Simulation summary

Sr4Mg3Ir2 (C2/m, no. 12)
functional: r²SCAN
interband ε2 at 3 eV: 7.6
interband ε2 at 5 eV: 3.1

CaRu6As4 (P-6m2, no. 187)
functional: r²SCAN
interband ε2 at 0.5 eV: 62
interband ε2 at 0.75 eV: 52
interband ε2 at 1 eV: 38
interband ε2 at 1.25 eV: 33
interband ε2 at 1.5 eV: 26
interband ε2 at 2 eV: 20